Simulation summary

With DFT-r2SCAN, we obtain for FrIn(SO4)2 [C2/m] a number of electrons in occupied 2p states per O atom of 4.9 and an occupied O 2p band centre relative to the VBM of -2.69 eV.
Calculations on FeSnB₂O₆ [P1̄] with r2SCAN+U yield a number of electrons in occupied 2p states per B atom of 1.0, an occupied B 2p band centre relative to the VBM of -6.39 eV, a number of electrons in occupied 2p states per O atom of 5.0 and an occupied O 2p band centre relative to the VBM of -4.78 eV.
With DFT-r2SCAN, we obtain for Na2Si2O5 [Pna21] a number of electrons in occupied 3p states per Si atom of 0.9, an occupied Si 3p band centre relative to the VBM of -4.33 eV, a number of electrons in occupied 2p states per O atom of 5.2 and an occupied O 2p band centre relative to the VBM of -2.34 eV.
With DFT-r2SCAN, we obtain for IrEu₂CaO₆ [P2₁/c] a number of electrons in occupied 5d states per Eu atom of 1.0, a barycentre of the filled part of the Eu 5d band referenced to the Fermi energy of -4.09 eV, a number of electrons in occupied 4f states per Eu atom of 6.5, a barycentre of the filled part of the Eu 4f band referenced to the Fermi energy of -0.73 eV, a number of electrons in occupied 5d states per Ir atom of 6.4 and a barycentre of the filled part of the Ir 5d band referenced to the Fermi energy of -4.36 eV.
With DFT-r2SCAN, we obtain for BiSnPd₆ [P4/mmm] a number of electrons in occupied 6s states per Bi atom of 1.7, a barycentre of the filled part of the Bi 6s band referenced to the Fermi energy of -11.52 eV, a number of electrons in occupied 6p states per Bi atom of 2.9 and a barycentre of the filled part of the Bi 6p band referenced to the Fermi energy of -4.76 eV.
With r2SCAN+rVV10, we obtain for C₁₆H₂₄N₂NiO₁₀S₂ [P1̄] a number of electrons in occupied 2p states per C atom of 2.7, an occupied C 2p band centre relative to the VBM of -5.39 eV, a number of electrons in occupied 2p states per O atom of 4.8, an occupied O 2p band centre relative to the VBM of -4.09 eV, a number of electrons in occupied 3p states per S atom of 3.8 and an occupied S 3p band centre relative to the VBM of -3.03 eV.
Calculations on Fe₄LaSi₄ [I4/m] with DFT-r2SCAN yield a number of electrons in occupied 5d states per La atom of 2.3, a barycentre of the filled part of the La 5d band referenced to the Fermi energy of -2.93 eV, a number of electrons in occupied 4f states per La atom of 0.2, a barycentre of the filled part of the La 4f band referenced to the Fermi energy of -1.69 eV, a number of electrons in occupied 3d states per Fe atom of 6.9 and a barycentre of the filled part of the Fe 3d band referenced to the Fermi energy of -2.70 eV.
With r2SCAN+rVV10, we obtain for V₂SrF₁₂ [P4̄m2] a number of electrons in occupied 3d states per V atom of 2.6, an occupied V 3d band centre relative to the VBM of -3.53 eV, a number of electrons in occupied 2p states per F atom of 5.4 and an occupied F 2p band centre relative to the VBM of -1.79 eV.
With r2SCAN+rVV10, we obtain for PaLa₃Rb₃S₈ [R3̄m] a number of electrons in occupied 4p states per Rb atom of 6.0, an occupied Rb 4p band centre relative to the VBM of -12.00 eV, a number of electrons in occupied 5d states per La atom of 1.7, a number of electrons in occupied 4f states per La atom of 0.2, an occupied La 4f band centre relative to the VBM of -2.83 eV and a number of electrons in occupied 6d states per Pa atom of 2.4.
With r2SCAN+rVV10, we obtain for LaScTe3 [Pnma] a number of electrons in occupied 5d states per La atom of 1.8, a number of electrons in occupied 4f states per La atom of 0.2, an occupied La 4f band centre relative to the VBM of -1.89 eV, a number of electrons in occupied 3d states per Sc atom of 1.7, an occupied Sc 3d band centre relative to the VBM of -2.67 eV and a number of electrons in occupied 5s states per Te atom of 1.7.
Calculations on Sc3NiSn2 [Pnma] with DFT-r2SCAN yield a number of electrons in occupied 3d states per Sc atom of 1.8, a barycentre of the filled part of the Sc 3d band referenced to the Fermi energy of -1.78 eV, a number of electrons in occupied 3d states per Ni atom of 8.9, a barycentre of the filled part of the Ni 3d band referenced to the Fermi energy of -2.05 eV, a number of electrons in occupied 5s states per Sn atom of 1.4 and a barycentre of the filled part of the Sn 5s band referenced to the Fermi energy of -7.92 eV.
With DFT-r2SCAN, we obtain for Cu₅NiSc₆ [Cmmm] a number of electrons in occupied 3d states per Sc atom of 2.0, a barycentre of the filled part of the Sc 3d band referenced to the Fermi energy of -1.95 eV, a number of electrons in occupied 3d states per Ni atom of 8.9, a barycentre of the filled part of the Ni 3d band referenced to the Fermi energy of -2.03 eV, a number of electrons in occupied 3d states per Cu atom of 9.7 and a barycentre of the filled part of the Cu 3d band referenced to the Fermi energy of -3.39 eV.
With r2SCAN+rVV10, we obtain for SnGe₂S₆ [C2/c] a number of electrons in occupied 3p states per S atom of 4.5 and an occupied S 3p band centre relative to the VBM of -2.18 eV.
Calculations on Bi2OSe2 [P4/nmm] with r2SCAN+rVV10 yield a number of electrons in occupied 6s states per Bi atom of 1.9, an occupied Bi 6s band centre relative to the VBM of -9.87 eV, a number of electrons in occupied 6p states per Bi atom of 1.8, an occupied Bi 6p band centre relative to the VBM of -3.61 eV, a number of electrons in occupied 2p states per O atom of 4.9 and an occupied O 2p band centre relative to the VBM of -3.48 eV.
Calculations on BiCaO₃ [R3] with DFT-r2SCAN yield a number of electrons in occupied 6s states per Bi atom of 1.4, an occupied Bi 6s band centre relative to the VBM of -8.86 eV, a number of electrons in occupied 6p states per Bi atom of 1.2, an occupied Bi 6p band centre relative to the VBM of -4.02 eV, a number of electrons in occupied 2p states per O atom of 5.1 and an occupied O 2p band centre relative to the VBM of -2.41 eV.
With DFT-r2SCAN, we obtain for FeCoRh2 [P4/mmm] a number of electrons in occupied 3d states per Fe atom of 6.4, a barycentre of the filled part of the Fe 3d band referenced to the Fermi energy of -3.85 eV, a number of electrons in occupied 3d states per Co atom of 7.5, a barycentre of the filled part of the Co 3d band referenced to the Fermi energy of -3.24 eV, a number of electrons in occupied 4d states per Rh atom of 8.4 and a barycentre of the filled part of the Rh 4d band referenced to the Fermi energy of -3.15 eV.
With DFT-r2SCAN, we obtain for Ga₃ZnAg₂ [C2/m] a number of electrons in occupied 4d states per Ag atom of 9.8, a barycentre of the filled part of the Ag 4d band referenced to the Fermi energy of -5.39 eV, a number of electrons in occupied 3d states per Zn atom of 10, a barycentre of the filled part of the Zn 3d band referenced to the Fermi energy of -7.76 eV, a number of electrons in occupied 4s states per Ga atom of 1.3 and a barycentre of the filled part of the Ga 4s band referenced to the Fermi energy of -6.00 eV.
Calculations on In₂Cu₂O₅ [P2/c] with r2SCAN+U yield a number of electrons in occupied 2p states per O atom of 5.0 and an occupied O 2p band centre relative to the VBM of -2.99 eV.
With DFT-r2SCAN, we obtain for GaCoSc₄ [C2/c] a number of electrons in occupied 3d states per Sc atom of 1.8, a barycentre of the filled part of the Sc 3d band referenced to the Fermi energy of -1.38 eV, a number of electrons in occupied 3d states per Co atom of 7.9, a barycentre of the filled part of the Co 3d band referenced to the Fermi energy of -1.92 eV, a number of electrons in occupied 4s states per Ga atom of 1.3 and a barycentre of the filled part of the Ga 4s band referenced to the Fermi energy of -6.29 eV.
Calculations on BaCu₂(PO₄)₂·H₂O [P2₁2₁2₁] with r2SCAN+U yield a number of electrons in occupied 5p states per Ba atom of 6.0, an occupied Ba 5p band centre relative to the VBM of -10.24 eV, a number of electrons in occupied 3d states per Cu atom of 9.2, an occupied Cu 3d band centre relative to the VBM of -3.26 eV, a number of electrons in occupied 1s states per H atom of 0.4 and an occupied H 1s band centre relative to the VBM of -7.33 eV.
With DFT-r2SCAN, we obtain for Rh₆ZrSc₅ [Cmmm] a number of electrons in occupied 3d states per Sc atom of 1.8, a barycentre of the filled part of the Sc 3d band referenced to the Fermi energy of -2.86 eV, a number of electrons in occupied 4d states per Zr atom of 2.9, a barycentre of the filled part of the Zr 4d band referenced to the Fermi energy of -3.27 eV, a number of electrons in occupied 4d states per Rh atom of 8.4 and a barycentre of the filled part of the Rh 4d band referenced to the Fermi energy of -3.13 eV.
With r2SCAN+rVV10, we obtain for BaSbAs [Amm2] a number of electrons in occupied 5p states per Ba atom of 6.0, a barycentre of the filled part of the Ba 5p band referenced to the Fermi energy of -13.37 eV, a number of electrons in occupied 5s states per Sb atom of 1.8, a barycentre of the filled part of the Sb 5s band referenced to the Fermi energy of -8.68 eV, a number of electrons in occupied 5p states per Sb atom of 3.7 and a barycentre of the filled part of the Sb 5p band referenced to the Fermi energy of -2.03 eV.
With DFT-r2SCAN, we obtain for MnCu6Ge2 [C2/m] a number of electrons in occupied 4p states per Ge atom of 3.4 and a barycentre of the filled part of the Ge 4p band referenced to the Fermi energy of -3.85 eV.
With DFT-r2SCAN, we obtain for SnSe₂O₆ [P2₁/c] a number of electrons in occupied 5s states per Sn atom of 0.6, an occupied Sn 5s band centre relative to the VBM of -7.32 eV, a number of electrons in occupied 5p states per Sn atom of 1.0, an occupied Sn 5p band centre relative to the VBM of -4.85 eV, a number of electrons in occupied 4p states per Se atom of 2.1 and an occupied Se 4p band centre relative to the VBM of -4.64 eV.